SiF2* → SiF* + F* on Co/Si-terminated CoSi(100) by RPBE//rev-vdW-DF2 → activation energy (E_a) relative to the adsorbed reactant state 0.88 eV, transition-state energy relative to the gas-phase reactant -0.84 eV
dissociation of adsorbed CHNH2 into CNH2* and H* on Al-terminated Al3Ta(110) by r²SCAN+rVV10//rev-vdW-DF2 (remark: the same calculation in rev-vdW-DF2 missed its lab check) → activation energy (E_a) relative to the adsorbed reactant state 0.99 eV
Hacac* → acac* + H* on the Mo(111) surface, Hacac: acetylacetone (enol), acac: acetylacetonate by rev-vdW-DF2 (remark: this method missed its lab check) → activation energy (E_a) relative to the adsorbed reactant state 0.49 eV, transition-state energy relative to the gas-phase reactant -2.00 eV
reaction Al(C2H5)2(Cp)* → Al(C2H5)2* + (Cp)* on Al-terminated RuAl(100) by r²SCAN+rVV10//rev-vdW-DF2 (remark: the same calculation in rev-vdW-DF2 missed its lab check) → activation energy (E_a) relative to the adsorbed reactant state 0.35 eV, transition-state energy relative to the gas-phase reactant -1.42 eV
CH2C(CH2)CO* → CH2CCH2* + CO* on Ru(10-11) by rev-vdW-DF2 (remark: this method missed its lab check) → activation energy (E_a) relative to the adsorbed reactant state 0.54 eV
the reaction CH3N(C)CH2CNCH2* → CH3N(C)CH2CNCH* + H* on Co(0001) by r²SCAN+rVV10//rev-vdW-DF2 (remark: the same calculation in rev-vdW-DF2 missed its lab check; its magnetic state may differ from rev-vdW-DF2's) → activation energy (E_a) relative to the adsorbed reactant state 0.53 eV
reaction MoH2Cp2* → MoHCp2* + H* on Si-terminated hexagonal MoSi2(10-11) by optB88-vdW//rev-vdW-DF2 (remark: the same calculation in rev-vdW-DF2 missed its lab check) → activation energy (E_a) relative to the adsorbed reactant state 0.30 eV, transition-state energy relative to the gas-phase reactant -1.04 eV
CH3CH2CH* dissociation to CH3CH2C* + H* at the (111) surface of rhodium by RPBE//rev-vdW-DF2 → activation energy (E_a) relative to the adsorbed reactant state 0.04 eV
CH3NH2* → CH2NH2* + H* on Si-terminated HfSi(210) (b < c < a) by optB88-vdW//rev-vdW-DF2 (remark: the same calculation in rev-vdW-DF2 missed its lab check) → activation energy (E_a) relative to the adsorbed reactant state 1.37 eV, transition-state energy relative to the gas-phase reactant -0.15 eV
reaction IrCp(CO)2* → IrCp(CO)* + CO* on Al/Ir-terminated IrAl(110) by RPBE//rev-vdW-DF2 → activation energy (E_a) relative to the adsorbed reactant state 0.19 eV, transition-state energy relative to the gas-phase reactant -1.05 eV
the reaction COH* → CO* + H* on Mo/N-terminated β-Mo2N(001) by r²SCAN+rVV10//rev-vdW-DF2 (remark: the same calculation in rev-vdW-DF2 missed its lab check) → activation energy (E_a) relative to the adsorbed reactant state 1.05 eV
SiH3N(CH3)2* → SiH2N(CH3)2* + H* on the Si-terminated C54-TiSi2(111) surface by rev-vdW-DF2 (remark: this method missed its lab check) → activation energy (E_a) relative to the adsorbed reactant state 0.02 eV, transition-state energy relative to the gas-phase reactant -1.01 eV
the reaction SiH2N(C(CH3)(NCH3))(CH3)* → SiHN(C(CH3)(NCH3))(CH3)* + H* on Si-terminated IrSi(011) (axes b < a < c) by optB88-vdW//rev-vdW-DF2 (remark: the same calculation in rev-vdW-DF2 missed its lab check; the saddle has no imaginary mode on a rigid slab; the barrier may be too low, as DFT didn't follow the whole path) → activation energy (E_a) relative to the adsorbed reactant state 0.31 eV
CH3CO* → CH2CO* + H* on Ir(111) precovered with 15.5 Zn/nm², periodic surface cell of 1.03 square nanometres by r²SCAN+rVV10//rev-vdW-DF2 (remark: the same calculation in rev-vdW-DF2 missed its lab check on clean surfaces' barriers) → activation energy (E_a) relative to the adsorbed reactant state 1.66 eV, reverse barrier referenced to the products adsorbed separately 0.69 eV, transition-state destabilization relative to the clean surface, both energies referenced to the gas (positive = less stable) 2.33 eV
reaction O2* → 2 O* on Sc/Si-terminated ScSi(010) (axes c < a < b) by rev-vdW-DF2 (remark: this method missed its lab check; the program warned about an electronic state; it probably has a faster way to split) → activation energy (E_a) relative to the adsorbed reactant state 0.26 eV, transition-state energy relative to the gas-phase reactant -3.76 eV
surface reaction BHN(C(CH3)(NCH3))(CH3)(ads) → Me-amd(ads) + BH(ads) on Ni(111), Me-amd: N,N'-dimethylacetamidinate by rev-vdW-DF2 (remark: this method missed its lab check) → activation energy (E_a) relative to the adsorbed reactant state 0.87 eV
fragmentation of surface-bound CNH2 into surface-bound NH2 and a carbon adatom on the nickel-terminated (100) face of delta-Ni2Si (axes chosen so that b < a < c) by r²SCAN+rVV10//rev-vdW-DF2 (remark: the same calculation in rev-vdW-DF2 missed its lab check; the surface itself rearranges) → activation energy (E_a) relative to the adsorbed reactant state 1.45 eV
SiI3CH2CHCH2* → CH2CHCH2* + SiI3* reaction on silicon-terminated PtSi(011) (axes b < a < c) by RPBE//rev-vdW-DF2 (remark: a much lower path may exist; only an estimate, as no saddle converged) → activation energy (E_a) relative to the adsorbed reactant state 1.37 eV, transition-state energy relative to the gas-phase reactant 0.80 eV
SiCl3CH3* → CH3* + SiCl3* reaction on silicon-terminated MnP-type RhSi(011) (axes b < a < c) by rev-vdW-DF2 (remark: this method missed its lab check; a structure isn't fully relaxed) → activation energy (E_a) relative to the adsorbed reactant state 1.86 eV, transition-state energy relative to the gas-phase reactant 1.38 eV
SiCl2F* ⟶ SiCl2* + F* dissociation on the mixed Ru/Si-terminated (110) facet of RuSi (CsCl type) by optB88-vdW//rev-vdW-DF2 (remark: the same calculation in rev-vdW-DF2 missed its lab check) → activation energy (E_a) relative to the adsorbed reactant state 1.03 eV
dissociation of adsorbed CH3NH into CH3N* and H* on Si-terminated NiSi2(111) by r²SCAN+rVV10//rev-vdW-DF2 (remark: the same calculation in rev-vdW-DF2 missed its lab check) → activation energy (E_a) relative to the adsorbed reactant state 1.78 eV
the reaction Ni(EtCp)2* → Ni(cyclo[C(CHCH3)CHCHCHCH])(EtCp)* + H* on Al/Ni-terminated NiAl(110) by rev-vdW-DF2 (remark: this method missed its lab check) → activation energy (E_a) relative to the adsorbed reactant state 0.87 eV, transition-state energy relative to the gas-phase reactant -0.17 eV
surface reaction Ti(CH3)(NH)Cl3_ads → Ti(NH)Cl3_ads + CH3_ads at the N/Ti-terminated (100) surface of TiN by r²SCAN+rVV10//rev-vdW-DF2 (remark: the same calculation in rev-vdW-DF2 missed its lab check) → activation energy (E_a) relative to the adsorbed reactant state 1.08 eV
the reaction Nb(CH3)* → Nb(CH2)* + H* on Si-terminated NbSi2(10-12) by optB88-vdW//rev-vdW-DF2 (remark: the same calculation in rev-vdW-DF2 missed its lab check; the barrier may be too low, as DFT didn't follow the whole path) → activation energy (E_a) relative to the adsorbed reactant state 1.19 eV
dissociation of adsorbed CH2CH into C2H2* and H* on Al-terminated Al3Ti(110) by optB88-vdW//rev-vdW-DF2 (remark: the same calculation in rev-vdW-DF2 missed its lab check) → activation energy (E_a) relative to the adsorbed reactant state 0.66 eV
dissociation of adsorbed Ta(HCl)(NH)Cl4 to adsorbed Ta(NH)Cl4 and HCl on N-terminated ε-TaN(10-11) by optB88-vdW//rev-vdW-DF2 (remark: the same calculation in rev-vdW-DF2 missed its lab check; a lower path, on which other bonds change too, may exist; a reactant or product has no intact minimum; further bonds break past the saddle) → activation energy (E_a) relative to the adsorbed reactant state 0.66 eV
SiFI3* → SiI3* + F* on Ni/Si-terminated NiSi(111) by r²SCAN+rVV10//rev-vdW-DF2 (remark: the same calculation in rev-vdW-DF2 missed its lab check; the path may rise further; only an estimate, as no saddle converged; further bonds break past the saddle) → activation energy (E_a) relative to the adsorbed reactant state 0.35 eV, transition-state energy relative to the gas-phase reactant -0.42 eV
dissociation of adsorbed CH3CHCH into CH2CHCH* and H* on Si-terminated CoSi2(111) by optB88-vdW//rev-vdW-DF2 (remark: the same calculation in rev-vdW-DF2 missed its lab check) → activation energy (E_a) relative to the adsorbed reactant state 1.26 eV
the reaction NH2* → NH* + H* on Al/Co-terminated CoAl(110) by rev-vdW-DF2 (remark: this method missed its lab check) → activation energy (E_a) relative to the adsorbed reactant state 0.51 eV
dissociation of adsorbed AlH2(N(CH3)3) into adsorbed AlH2 and adsorbed N(CH3)3 on Al/Rh-terminated RhAl(110) by rev-vdW-DF2 (remark: this method missed its lab check) → activation energy (E_a) relative to the adsorbed reactant state 0.81 eV
*SiCl3N(CH3)2 → *N(CH3)2 + *SiCl3 on the Si-terminated (112) facet of tetragonal-phase WSi2 by r²SCAN+rVV10//rev-vdW-DF2 (remark: the same calculation in rev-vdW-DF2 missed its lab check; only an estimate, as no saddle converged) → activation energy (E_a) relative to the adsorbed reactant state 1.42 eV, transition-state energy relative to the gas-phase reactant 0.34 eV
CH3C(O)CHC(O)O* → CH3C(CH)O* + CO2* on Cu(111) by optB88-vdW//rev-vdW-DF2 (remark: the same calculation in rev-vdW-DF2 missed its lab check) → activation energy (E_a) relative to the adsorbed reactant state 0.77 eV